According to r²SCAN, BaBiTeO6 [P312] has a ρλ figure of merit along the worst transport axis of 329 ×10⁻¹⁶ Ω m² and a degree of spin polarization of the current of -60 %.
At the r2SCAN+rVV10 level, SrGdAuTe2Se [Cmcm] shows a mean Bader charge on strontium atoms of 1.50 e, a mean Bader charge on gadolinium atoms of 1.78 e, a mean Bader charge on gold atoms of -0.34 e, a mean Bader charge on tellurium atoms of -0.98 e and a mean Bader charge on selenium atoms of -1.00 e.
At the r2SCAN+rVV10 level, Tl2CaThSe4 [P2/m] shows a minimum Th–Se interatomic distance of 2.87 Å, a minimum Ca–Se interatomic distance of 2.97 Å and a minimum Tl–Se interatomic distance of 3.27 Å.
At the r²SCAN level, Mn2S3 [P-31c] shows an average volume per atom of 18.4 Å^3/atom.
At the r²SCAN level, CaMg2Pt [Pnma] shows a reflectivity for light of wavelength 450 nm of 58 %, a reflectivity for light of wavelength 550 nm of 64 %, a reflectivity for light of wavelength 633 nm of 68 % and a reflectivity for light of wavelength 650 nm of 69 %.
According to r²SCAN, BaSrAu2Ga2 [P-3m1] has a reflectivity for light of wavelength 450 nm of 57 %, a reflectivity for light of wavelength 550 nm of 59 %, a reflectivity for light of wavelength 633 nm of 60 % and a reflectivity for light of wavelength 650 nm of 62 %.
At the r²SCAN level, CaLaGa3O7 [P21] shows an E(VB) − E(VB−1) of 0.00 eV.
At the r2SCAN+rVV10 level, CsKI2 [R-3m] shows an electron density-of-states effective mass of 0.35 m₀, a conduction band effective density of states Nc at 300 K of 5.1e+18 per cm³, an energy of the next conduction band above the lowest one of 1.37 eV, a valence-band hole effective mass of 2.5 m₀, a m*_DOS,h of 3.9 m₀ and an effective density of states in the valence band at 300 K of 1.9e+20 per cm³.
At the r²SCAN level, Cr3CAs [Cmcm] shows a saturation magnetisation μ_0M_s of 0.55 T and a degree of spin polarisation at the Fermi energy of 79 %.
At the r²SCAN level, Ti8GaSb2 [C2/m] shows a Ga-site Vzz of -1.64 ×10²¹ V/m², a quadrupole asymmetry parameter for gallium of 0.87, a Ga quadrupolar coupling magnitude of 6.77 MHz, a highest ν_NQR(Ga) of 3.79 MHz, a Sb-site Vzz of 6.10 ×10²¹ V/m² and a quadrupole asymmetry parameter for antimony of 0.24.
According to HSE, FeTi4S8 [C2/m] has a computed band gap of 0.00 eV.
At the r²SCAN level, ullmannite-type BiIrTe shows a band gap pressure coefficient of 22.2 meV/GPa, a computed slope of Eg versus the natural logarithm of volume of -2.66 eV, a computed aV (lowest direct gap) of -0.82 eV and a bulk modulus of 120 GPa.
At the r²SCAN level, Mg3VIr4 [P4/mmm] shows a magnitude of ms(V) with SOC of 0.55 μ_B.
According to r2SCAN+rVV10, KReCl6 [F-43m] has an average volume per atom of 27.6 Å^3/atom.
According to HSE, LaCu3Ni4O12 [Im-3] has a size of the largest magnetic moment inside any nickel atomic sphere of 1.17 μ_B and a size of the largest magnetic moment inside any copper atomic sphere of 0.11 μ_B.
At the r²SCAN level, Hg3(PO4)Cl [P213] shows a ΔE_hull of 6 meV/atom, an atomization energy per atom of 3.21 eV/atom, a density of 8.36 g cm⁻³ and a formation energy per atom including spin-orbit coupling of -1.272 eV/atom.